Q: What does PBEsol+SOC + Boltzmann transport give for MnP-type PtSi(010) roughened by a half-monolayer strip of its own atoms between two straight steps (steps about 11.9 Å apart, 134 Å² surface cell) (remark: the same calculation in r2SCAN missed its lab check on pure metals)?
A: The surface diffuseness 1 − p (0 = fully specular) is 0.631, the surface-scattering contribution to the resistivity–thickness product per surface, thick-film limit, averaged over current directions is 17.52 μΩ cm nm, the Δρ·d per surface (thick-film limit, current along [100], parallel to the steps) is 13.19 μΩ cm nm and the size-effect resistivity increase × thickness for one surface (thick film, J ∥ [001], J ⊥ steps) is 21.80 μΩ cm nm.

Task: estimate the LAK + Boltzmann transport result for C54 TiSi2(001) with one adsorbed Ti atom per cell (157 Å² surface cell, with a the shortest axis and c the longest) (remark: the same calculation in r2SCAN missed its lab check on pure metals; the bare face reconstructs in this cell; includes a change of the whole surface's reconstruction).
Answer: surface diffuseness 1 − p (0 = fully specular) 0.767, surface-scattering contribution to the resistivity–thickness product per surface, thick-film limit, averaged over current directions 12.56 μΩ cm nm, (ρ − ρ_bulk)·d per surface of a thick film, current parallel to [100] 13.71 μΩ cm nm, (ρ − ρ_bulk)·d per surface of a thick film, current parallel to [010] 11.38 μΩ cm nm, diffuse-scattering cross-section of a single defect 79.0 Å² and Δ(ρd) at 1 defect/nm², relative to the clean surface 12.94 μΩ cm nm

Task: estimate the PBEsol + Boltzmann transport result for clean Si-terminated NiSi(001) surface (MnP-type structure) (cut with its top layer 0.59 Å above the next (Ni) layer, primitive surface cell) (remark: the same calculation in r2SCAN missed its lab check on pure metals; the bare face reconstructs in a wider cell).
Answer: surface diffuseness 1 − p (0 = fully specular) 0.235, surface-scattering contribution to the resistivity–thickness product per surface, thick-film limit, averaged over current directions 4.07 μΩ cm nm, (ρ − ρ_bulk)·d per surface of a thick film, current parallel to [010] 7.12 μΩ cm nm, (ρ − ρ_bulk)·d per surface of a thick film, current parallel to [100] 1.03 μΩ cm nm, fraction of drift momentum lost in electron scattering, 1 - p, before relaxation (0 if specular) 0.207 and Δρ·d per surface, thick-film limit, p = 0 17.35 μΩ cm nm

Q: What does LAK + Boltzmann transport give for Al-terminated CsCl-type NiAl(100) roughened by a two-layer-high mound of about one monolayer of its own atoms (131 Å² surface cell) (remark: the same calculation in r2SCAN missed its lab check on pure metals)?
A: The surface diffuseness 1 − p (0 = fully specular) is 0.849 and the resistivity increase due to surface scattering times film thickness, per surface, for thick films is 9.58 μΩ cm nm.

Task: estimate the PBEsol + Boltzmann transport result for fcc Ir(111) with 12.7 O atoms per nm², deposited at random and annealed (mean of 2 samples, 102 Å² surface cell) (remark: the same calculation in r2SCAN missed its lab check; some of the deposited atoms didn't stay).
Answer: surface diffuseness 1 − p (0 = fully specular) 0.907 and resistivity increase due to surface scattering times film thickness, per surface, for thick films 5.33 μΩ cm nm

Task: estimate the LAK + Boltzmann transport result for thin melt-quenched SiOCH liner on CsCl-type IrAl(110) (layer of 54 atoms per nm², mean of 2 samples, 101 Å² surface cell) (remark: the same calculation in r2SCAN missed its lab check on pure metals; a learned potential made the layer; a wider cell would probably scatter more).
Answer: surface diffuseness 1 − p (0 = fully specular) 0.399, surface-scattering contribution to the resistivity–thickness product per surface, thick-film limit, averaged over current directions 19.47 μΩ cm nm, (ρ − ρ_bulk)·d per surface of a thick film, current parallel to [001] 9.04 μΩ cm nm and (ρ − ρ_bulk)·d per surface of a thick film, current parallel to [11̄0] 30.23 μΩ cm nm

Q: What does r2SCAN + Boltzmann transport give for bcc Mo(110) with a flat, clean surface (primitive surface cell) (remark: this method missed its lab check)?
A: The surface diffuseness 1 − p (0 = fully specular) is 0.099, the surface-scattering contribution to the resistivity–thickness product per surface, thick-film limit, averaged over current directions is 1.04 μΩ cm nm, the (ρ − ρ_bulk)·d per surface of a thick film, current parallel to [001] is 1.32 μΩ cm nm, the (ρ − ρ_bulk)·d per surface of a thick film, current parallel to [11̄0] is 0.76 μΩ cm nm, the fraction of drift momentum lost in electron scattering, 1 - p, before relaxation (0 if specular) is 0.106 and the Δρ·d per surface, thick-film limit, p = 0 is 10.54 μΩ cm nm.

Q: What does LAK + Boltzmann transport give for Al-terminated θ-CuAl2(100) with one adsorbed O atom per cell (cut with its top layer 1.09 Å above the next (Al) layer, 115 Å² surface cell) (remark: the same calculation in r2SCAN missed its lab check on pure metals; the bare face reconstructs in this cell; includes a change of the whole surface's reconstruction)?
A: The surface diffuseness 1 − p (0 = fully specular) is 0.644, the surface-scattering contribution to the resistivity–thickness product per surface, thick-film limit, averaged over current directions is 9.58 μΩ cm nm, the (ρ − ρ_bulk)·d per surface of a thick film, current parallel to [001] is 8.05 μΩ cm nm, the (ρ − ρ_bulk)·d per surface of a thick film, current parallel to [010] is 11.12 μΩ cm nm, the diffuse-scattering cross-section of a single defect is 18.7 Å² and the Δ(ρd) at 1 defect/nm², relative to the clean surface is 2.79 μΩ cm nm.

Task: estimate the PBEsol + Boltzmann transport result for adatom-roughened PdSi(010) (MnP prototype, host atoms on random lattice sites, θ = 0.5 ML) (mean of 2 samples, 137 Å² surface cell) (remark: the same calculation in r2SCAN missed its lab check on pure metals).
Answer: surface diffuseness 1 − p (0 = fully specular) 0.912, surface-scattering contribution to the resistivity–thickness product per surface, thick-film limit, averaged over current directions 21.34 μΩ cm nm, (ρ − ρ_bulk)·d per surface of a thick film, current parallel to [100] 16.07 μΩ cm nm and (ρ − ρ_bulk)·d per surface of a thick film, current parallel to [001] 26.63 μΩ cm nm

Q: What does LAK + Boltzmann transport give for fcc Cu(100) roughened by 0.25 monolayer of its own atoms on random lattice sites (mean of 2 samples, 102 Å² surface cell) (remark: the same calculation in r2SCAN missed its lab check)?
A: The surface diffuseness 1 − p (0 = fully specular) is 0.393 and the resistivity increase due to surface scattering times film thickness, per surface, for thick films is 4.48 μΩ cm nm.

Task: estimate the LAK + Boltzmann transport result for L12 Al3Lu(111) under a thin melt-quenched SiO2 layer (layer of 40 atoms per nm², mean of 2 samples, 120 Å² surface cell) (remark: the same calculation in r2SCAN missed its lab check on pure metals; a learned potential made the layer).
Answer: surface diffuseness 1 − p (0 = fully specular) 0.828 and resistivity increase due to surface scattering times film thickness, per surface, for thick films 18.31 μΩ cm nm

Q: What does r2SCAN + Boltzmann transport give for clean Al-terminated IrAl(111) surface (CsCl-type structure) (primitive surface cell) (remark: this method missed its lab check on pure metals)?
A: The surface diffuseness 1 − p (0 = fully specular) is 0.680, the resistivity increase due to surface scattering times film thickness, per surface, for thick films is 29.58 μΩ cm nm, the fraction of drift momentum lost in electron scattering, 1 - p, before relaxation (0 if specular) is 0.683 and the Δρ·d per surface, thick-film limit, p = 0 is 43.47 μΩ cm nm.

Task: estimate the r2SCAN + Boltzmann transport result for Pmmn Cu3Al(100) under a thin melt-quenched TiN layer (layer of 43 atoms per nm², mean of 2 samples, 92 Å² surface cell, with the a axis shorter than b) (remark: this method missed its lab check on pure metals; a learned potential made the layer; so thin a layer can crystallize, which makes the result depend on the cell).
Answer: surface diffuseness 1 − p (0 = fully specular) 0.934, surface-scattering contribution to the resistivity–thickness product per surface, thick-film limit, averaged over current directions 15.62 μΩ cm nm, (ρ − ρ_bulk)·d per surface of a thick film, current parallel to [001] 14.31 μΩ cm nm and (ρ − ρ_bulk)·d per surface of a thick film, current parallel to [010] 16.93 μΩ cm nm

Q: What does PBEsol + Boltzmann transport give for CsCl-structured RhAl(110) with 1 O adatom/cell (100 Å² surface cell) (remark: the same calculation in r2SCAN missed its lab check on pure metals; a wider cell would probably scatter more)?
A: The surface diffuseness 1 − p (0 = fully specular) is 0.318, the surface-scattering contribution to the resistivity–thickness product per surface, thick-film limit, averaged over current directions is 8.80 μΩ cm nm, the (ρ − ρ_bulk)·d per surface of a thick film, current parallel to [001] is 10.24 μΩ cm nm, the (ρ − ρ_bulk)·d per surface of a thick film, current parallel to [11̄0] is 7.33 μΩ cm nm, the diffuse-scattering cross-section of a single defect is 21.6 Å² and the Δ(ρd) at 1 defect/nm², relative to the clean surface is 5.99 μΩ cm nm.

Task: estimate the LAK + Boltzmann transport result for Mo₃Si(100) (A15 structure, Mo/Si-terminated) with 1 F_ads per cell (95 Å² surface cell) (remark: the same calculation in r2SCAN missed its lab check on pure metals).
Answer: surface diffuseness 1 − p (0 = fully specular) 0.319, surface-scattering contribution to the resistivity–thickness product per surface, thick-film limit, averaged over current directions 6.43 μΩ cm nm, (ρ − ρ_bulk)·t per surface of a thick film (current along the lower-ρ of two perpendicular surface axes) 6.31 μΩ cm nm, excess resistivity–thickness product per surface of a thick film for transport along the more resistive of two orthogonal surface directions 6.54 μΩ cm nm, diffuse-scattering cross-section of a single defect 20.9 Å² and Δ(ρd) at 1 defect/nm², relative to the clean surface 4.21 μΩ cm nm

Task: estimate the r2SCAN + Boltzmann transport result for (110)-oriented CsCl-type RuAl with a thin coating of melt-quenched ruthenium (layer of 32 atoms per nm², mean of 2 samples, 101 Å² surface cell) (remark: this method missed its lab check on pure metals; a learned potential made the layer; so thin a layer can crystallize, which makes the result depend on the cell).
Answer: surface diffuseness 1 − p (0 = fully specular) 0.577, surface-scattering contribution to the resistivity–thickness product per surface, thick-film limit, averaged over current directions 6.30 μΩ cm nm, (ρ − ρ_bulk)·d per surface of a thick film, current parallel to [001] 2.60 μΩ cm nm and (ρ − ρ_bulk)·d per surface of a thick film, current parallel to [11̄0] 9.98 μΩ cm nm